{"compound": "SrBa2SiO5", "space_group": "I4/mcm", "method": "HSE06", "net magnetization [μ_B/atom]": 0.00}
{"compound": "Cu2PtAl", "space_group": "I-4m2", "method": "r²SCAN+rVV10", "net magnetization [μ_B/atom]": 0.00}
{"compound": "Na7CuMo4O16", "space_group": "P2/m", "method": "r2SCAN", "net magnetization [μ_B/atom]": 0.00}
{"compound": "Dy4O5S", "space_group": "P2/m", "method": "r2SCAN", "remark": "4f moments left out", "net magnetization [μ_B/atom]": 0.00}
{"compound": "Al3BC", "space_group": "Pnma", "method": "r2SCAN", "net magnetization [μ_B/atom]": 0.00}
{"compound": "Cu5SiAsS7", "space_group": "P21", "method": "r2SCAN", "net magnetization [μ_B/atom]": 0.00}
{"compound": "V5Rb3O14", "space_group": "P31m", "method": "r2SCAN", "net magnetization [μ_B/atom]": 0.00}
{"compound": "HfSc2CaTe6", "space_group": "P-31m", "method": "r²SCAN+rVV10", "net magnetization [μ_B/atom]": 0.00}
{"compound": "BeMg31Se32", "space_group": "P-43m", "method": "HSEsol", "net magnetization [μ_B/atom]": 0.00}
{"compound": "AlFe2Sc6", "space_group": "Immm", "method": "r2SCAN", "net magnetization [μ_B/atom]": 0.24}
{"compound": "IrMo3C2", "space_group": "P-6m2", "method": "r2SCAN", "net magnetization [μ_B/atom]": 0.00}
{"compound": "Bi2Sb4O13", "space_group": "C2/c", "method": "r2SCAN", "net magnetization [μ_B/atom]": 0.00}